Ag2TiN2 [P-3m1, no. 164]; r²SCAN; density of states within about 0.2 eV of the Fermi level: 0.231 states/eV per atom
Ga3AlP2As2 [Fmm2, no. 42], (100) biaxial strain, ε = +1%; PBEsol+D3; volume: 21.7 Å³ per atom
Y2RePt3Si4 [P-4m2, no. 115], (001) biaxial strain, ε = +1.5%; r2SCAN+SOC; volume: 17.3 Å³ per atom
MoIr5Si4 [P4/mmm, no. 123]; GGA-PBEsol; density: 14.59 g/cm³; mean distance to the nearest neighbour: 2.570 Å; lattice constant a: 2.787 Å; lattice constant c: 17.13 Å; mean distance from the Ir site to its first shell of neighbours: 2.666 Å